Calculated properties

| formula | symmetry | case | functional | density of states within about 0.4 eV of the Fermi energy [states/eV per atom] |
|---|---|---|---|---|
| HfZr2Ta3N6 | Pmm2, no. 25 | under biaxial strain of -1% in the (010) plane | PBEsol | 0.358 |